C in place of Si close to the boundary between the SiO₂ film and the 4H-SiC(11-20) substrate, 0.9 Å into the 4H-SiC from interface 1, at a site bonded to 3 C + 1 O by HISS (remark: one site in one model; one charge is only metastable; the same calculation in HSE06 missed its lab check) → transition level above valence band of 4H-SiC (+2/+1) -0.29 eV, transition level above valence band of 4H-SiC (-1/-2) 3.92 eV